- lithium strontium tin telluride Li2SrSn2Te4 [R-3m, #166]: DD-RSH-CAM with spin-orbit coupling calculated DD-RSH-CAM minimum direct gap minus fundamental gap 0.00 eV
- BaCaNI [R3m, #160]: DD-RSH-CAM with spin-orbit coupling calculated DD-RSH-CAM minimum direct gap minus fundamental gap 0.19 eV
- PON [I212121, #24]: DD-RSH-CAM calculated DD-RSH-CAM minimum direct gap minus fundamental gap 0.64 eV
- magnesium cadmium oxide MgCd2O3 [Cmc21, #36]: DD-RSH-CAM with spin-orbit coupling calculated DD-RSH-CAM minimum direct gap minus fundamental gap 0.00 eV
- sodium niobium oxide NaNbO2 [P63/mmc, #194]: DD-RSH-CAM with spin-orbit coupling calculated DD-RSH-CAM minimum direct gap minus fundamental gap 0.12 eV
- CaTh4(AsO4)6 [P1]: DD-RSH-CAM with spin-orbit coupling calculated DD-RSH-CAM minimum direct gap minus fundamental gap 0.03 eV
- ε-Bi2O3 [Pccn, #56]: DD-RSH-CAM with spin-orbit coupling calculated DD-RSH-CAM minimum direct gap minus fundamental gap 0.00 eV
- B6O3N4 [P31m, #157]: DD-RSH-CAM calculated DD-RSH-CAM minimum direct gap minus fundamental gap 0.00 eV